First-principles data

Q: What does ωB97M-V/SMD//B3LYP-D4 with no outer waters give for the aqueous conversion of [WO2(C6H4NO2)(OH)2]⁻ (distorted octahedral, singlet, ligand bound by 1 carboxyl O and 1 ring N) to [WO3(C6H4NO2)]⁻ (trigonal bipyramidal, singlet, ligand bound by 1 carboxyl O and 1 ring N) (balanced by liquid water; ligand, in any protonation state: picolinate) (remark: not checked against measurements)?
A: The Gibbs energy change under standard-state conditions at 25 °C is 13.8 kJ mol⁻¹.

Q: What does HSE06 give for an O vacancy near the interface of amorphous ZrO2 on amorphous Al2O3 (0.1 Å into the amorphous Al2O3 from interface 1, total charge +2, reaction: H in the O vacancy + H on a nearby anion → the vacancy + H2) (remark: one path at one site in one model; may include a change elsewhere in the stack; not checked against measurements)?
A: The ETS − EIS is 0.41 eV.

Task: estimate the r2SCAN result for Ru substituting for Ni at the coincidence interface of NiAl(110) with Ta-terminated WC-type TaN(0001) (substituting on the most open Ni site, one solute atom per 1.51 nm², matched at 13:20 surface cells, rotated by 16.1°, TaN strained by 1.5% and -0.6%) (remark: not checked against measurements; an idealized interface, with no sites tried inside the TaN).
Answer: segregation energy from substitutional solution in the NiAl bulk (negative when the solute is bound) -0.18 eV

Task: estimate the HSE06 result for a niobium atom occupying a boron lattice site in zincblende BP (F-43m) (remark: a charge may not be stable; unreliable, as a larger cell changes the relaxation energy greatly).
Answer: Franck–Condon shift for electron capture at charge +1 0.42 eV and average phonon energy for electron capture in charge state +1 26 meV

Q: What does r2SCAN+rVV10 give for the etch step (*Ge)SiHCl2 → *GeH + SiCl2(g) (SiCl2 leaving) on (111)-oriented germanium in which every top surface atom carries one H atom (cell area 1.25 nm²)?
A: The length of the newly formed Ge–H bond in the product is 1.54 angstrom.

Task: estimate the harmonic transition-state theory on r2SCAN+rVV10//rev-vdW-DF2 result for the reaction Rh(CH2CHCHCH2)(Cp)* → Rh(cyclo[CCHCHCHCH])(CH2CHCHCH2)* + H* on Rh(111) precovered with 12.7 H per nm² (supercell area of 1.57 nm²) (remark: the same calculation in rev-vdW-DF2 missed its lab check on clean surfaces' barriers; the barrier may be too high, as the path starts above the reactants' lowest state; the slab's lower magnetic state isn't used; may be too fast, as any rise to the separated fragments isn't counted).
Answer: log10(sr) at 300 °C, with sr the reactive sticking coefficient without blocking by the layer 0.0

Task: estimate the optB88-vdW on rev-vdW-DF2 geometries result for an ordered monolayer of the sulfonic acid C12H26O3S (R-SO3H → RSO3* + H*, R = dodecyl, H* on a surface anion) on bare AlN(10-10) (remark: this kind of calculation missed its lab check).
Answer: surface coverage that minimizes the energy per molecule (out of 2.59, 3.24 and 4.32) 3.24 molecules/nm²

Q: What does rev-vdW-DF2//r2SCAN+rVV10 give for the removal of one surface atom as Al(g) on initially clean Al(100) after adsorption of 3.1 S atoms per nm² (1.27 nm² supercell) (remark: not checked against measurements; a rebuilt layer, which a real surface needn't reach; an upper bound)?
A: The energy required for removal at the least strongly held site found, any ligands being taken from the surface is 3.57 eV.

Q: What does RPBE//rev-vdW-DF2 give for the reaction Al(hfac)(CH3)2* → Al(hfac)(CH3)* + CH3* on Al/Cu-terminated θ-CuAl2(101) (hfac: hexafluoroacetylacetonate) (remark: the barrier may be far too high, as the top wasn't joined to the reactant; no saddle, as the path falls straight to the products)?
A: The energy of the highest point on the proposed path relative to the gas-phase reactant is 1.15 eV.

Task: estimate the r2SCAN result for an O atom (bonded to 3 In and 1 Zn; 3.62 Å from the defect) at an O vacancy holding two H (charge 0; as two H on metals; the missing O was bonded to 4 In; nearest metals In at 1.7 Å, In at 2.4 Å, In at 2.4 Å, In at 2.8 Å and Zn at 3.7 Å) in a-In-Zn-O (cation ratio In:Zn = 2:1) (remark: not checked against measurements; a learned potential made the glass; includes a lasting rearrangement of the glass; with the core hole its sign may differ).
Answer: O 1s binding energy shift without final-state effects, relative to the O average in the defect-free film 0.26 eV and initial-state contribution to the O 1s binding energy shift, referenced to the same atom with no defect present 0.13 eV

Q: What does transition-state theory on PBEsol give for a single Mn adatom on the Pd(111) surface (remark: the same calculation in r2SCAN+rVV10 missed its lab check on barriers; only a scale, as the barrier is under 3 kT)?
A: The hopping rate per path in the easiest direction at 250 °C is 2.5e+11 s⁻¹ and the hopping rate per path in the easiest direction at 400 °C is 4.1e+11 s⁻¹.

Task: estimate the r2SCAN result for missing O atom with N added, near the boundary of amorphous HfO2 on amorphous In3GaZn2O8 (0.5 Å deep in a-In3GaZn2O8, measured from interface 2) (remark: one site in one model; a metastable level in HSE06; the glass itself may hold the carrier; the defect moves or rebonds away from this site; includes a wider rearrangement of the stack; the same calculation in HSE06 missed its lab check).
Answer: +5/+4 trap level above the valence band edge of amorphous In3GaZn2O8 0.53 eV

Q: What does r2SCAN on r2SCAN+rVV10 geometries give for an F atom (in F5W; bonded to W, and to Ti of the surface; one of 4 alike) of the adsorbed product of the step WF6 → WF5* + F* on TiN(100) (clean surface) (0.86 nm⁻² coverage) (remark: the program warned about the relaxation's electronic state; the product may have lower forms)?
A: The ground-state Bader charge of F is -0.72 e, the q_Bader(F) with the core hole (hole charge included) is -0.03 e, the Bader electrons gained by the adsorbate upon core-hole creation (overestimates the charge transfer) is 0.62 and the range (max − min) of F 1s shifts over like atoms in the initial-state approximation is 0.09 eV.

Q: What does transition-state theory on PBEsol with r2SCAN+rVV10's prefactor give for a single Sn adatom on the Mo(211) surface (remark: the same calculation in r2SCAN+rVV10 missed its lab check on barriers; the prefactor is assumed, and may be tenfold off)?
A: The per-path rate constant for adatom exchange with a surface atom at 25 °C is 9.9e-17 s⁻¹, the per-path rate constant for adatom exchange with a surface atom at 100 °C is 4.8e-11 s⁻¹, the per-path rate constant for adatom exchange with a surface atom at 250 °C is 0.00014 s⁻¹ and the per-path rate constant for adatom exchange with a surface atom at 400 °C is 0.56 s⁻¹.

Task: estimate the rev-vdW-DF2 result for the band of the antisymmetric N-H stretch of weakly hydrogen-bonded NH2 bonded to Si (one mode per cell) at the reacting site after the step N-H* + Si(nPr)(OMe)3 → N-Si(nPr)(OMe)2* + MeOH on β-Si3N4(0001) with surface densities of 6.0 nm⁻² for NH2 and 6.0 nm⁻² for NH (1.5 nm² surface cell) (remark: not checked against measurements; the product may have lower forms).
Answer: integrated IR absorption intensity per cell, polarised along the surface normal 6.5 km/mol

Q: What does r2SCAN on r2SCAN+rVV10 geometries give for a surface Ta atom (bonded to 5 N, and to Cl of the adsorbate; 0.5 Å below the adsorbate-free surface's top heavy atom; one of 3 alike) beside reacted GaCl3 (split into Cl2Ga (on Ta) and Cl (on Ta)) on uncovered, distorted (100) face of TaN in its cubic phase (0.65 nm⁻² coverage) (remark: the thin slab distorts; the surface is metastable, as it has a lower form; other products may be lower)?
A: The ground-state Bader charge of Ta is 2.00 e, the q_Bader(Ta) with the core hole (hole charge included) is 1.49 e and the range (max − min) of Ta 4f7/2 shifts over like atoms in the initial-state approximation is 0.11 eV.

Q: What does r2SCAN give for the recoil ejection of HfCl from the surface of amorphous HfO2 with 6.7 OH per 100 Å², then with 1.7 OH per 100 Å² replaced by Cl (kick along the outward normal to the entire HfCl group with the ligands it shares with neighbours, 6 Hf–O and 1 Cl–Hf surface bonds, Hf 3.57 Å beneath the top atom, cell area 1.19 nm², 0 K) (remark: a learned potential made the glass)?
A: The average QTAIM charge of the O atoms directly bonded to it before the impulse is -1.31 e.

Task: estimate the LAK on r2SCAN geometries result for In2O3 (Ia-3) with Mo on 1.56% of the In sites (4.8×10²⁰ cm⁻³) (periodic array of neutral dopants, site beside 6 O, at the undoped r2SCAN lattice, site symmetry -3, no spin-orbit coupling) (remark: not checked against measurements; another form is close in energy, and other methods may prefer it; dopant states pin the Fermi level, so the carrier count is an estimate).
Answer: height of the Fermi level above the conduction band bottom 0.410 eV

Task: estimate the HSE06 result for As substituting for Ga near the pseudomorphic In0.5Ga0.5As/InP(001) interface (5.2 Å deep in In0.5Ga0.5As, measured from interface 1, 4-fold coordinated by As) (remark: one site in one model; this method missed its lab check).
Answer: defect transition level (+1/0) above EV of InP 0.94 eV and (+1/0) charge transition level below the CBM of InP 0.38 eV

Task: estimate the r2SCAN on HSE06 geometries result for Ru on Ti's site in tetragonal SrTiO3 (I4/mcm) (charge -1, spin 1/2, about C4h symmetry, nucleus: Ti with 6 O at 1.90 to 1.99 Å, 3.88 Å from the atom with the most spin, mean of 4 alike) (remark: some of the distortion may be the host's own).
Answer: Voronoi spin population of the atom 0.002 electrons

Task: estimate the HSE06 result for a manganese atom occupying a gallium lattice site complexed with a scandium atom occupying a gallium lattice site in wurtzite GaN (P63mc) (charge +2, spin 1, about Cs symmetry, nucleus: Ga with 4 N at 1.92 to 2.08 Å, 3.19 Å from the atom with the most spin).
Answer: ⁶⁹Ga quadrupolar coupling constant CQ 35.9 MHz, ηQ 0.03, Voronoi spin population of the atom 0.007 electrons, net s-electron spin within the atom's projector augmented-wave sphere 0.003 electrons and PAW-sphere p spin population of the atom 0.005 electrons

Task: estimate the HSE06 on r2SCAN geometries result for an O atom (bonded to 3 In; 3.23 Å from the defect) at an O vacancy holding two H (charge 0; as two H on metals; the missing O was bonded to 3 In; nearest metals In at 1.8 Å, In at 2.2 Å, In at 2.3 Å, In at 3.1 Å and In at 3.3 Å) in a-In-Zn-O (cation ratio In:Zn = 5:1) (remark: such values missed their lab check; a learned potential made the glass; includes a lasting rearrangement of the glass).
Answer: ¹⁷O quadrupolar coupling constant C_Q 3.26 MHz

Q: What does HSE06 on r2SCAN geometries give for an O atom (bonded to 4 In at 2.13 to 2.23 Å) in amorphous In2O3 (defect-free, quenched sample 6) (remark: such values missed their lab check; a learned potential made the glass)?
A: The ¹⁷O quadrupolar coupling constant C_Q is -2.09 MHz.

Q: What does LDA on r2SCAN+rVV10 geometries give for a zero-bias MIM junction of FE Hf0.5Zr0.5O2(001) (Pca2_1) with W(110) on both sides (8 cation planes thick, ordered alloy, bcc W strained to fit the film, abrupt single-domain model, polarization counted from cubic fluorite, with Pt in place of the metal of the electrode's first plane at its top interface, at the top electrode) (remark: the same calculation in r2SCAN+rVV10 missed its lab check; an electrode reconstructed; includes any change in the interface's bonding)?
A: The change in the interfacial barrier EC − EF on ferroelectric switching (P away from minus toward the electrode) is -0.81 eV.